Computed values

* Ca7Ni12MnO32 (space group Cm, no. 8): r²SCAN+U calculated band gap 0.71 eV
* Sb8S3 (space group R-3m, no. 166): r²SCAN+D4 calculated band gap 0.00 eV
* CaYBiS4 (space group P2/m): HSE calculated band gap 1.83 eV
* Lu8Ge3VO20 (space group P1): r²SCAN calculated band gap 0.77 eV
* Ga4Al2O9 (space group P-3c1): r²SCAN+rVV10 calculated band gap 4.52 eV
* Be2Sn2AsP3 (space group C2, no. 5): HSE calculated band gap 1.46 eV
* Ba3SrSb2O9 (space group P63/m): DD-r²SCANH with spin-orbit coupling calculated band gap 6.63 eV
* RhSn8Ge7F48 (space group Fmmm, no. 69): r²SCAN0 calculated band gap 2.54 eV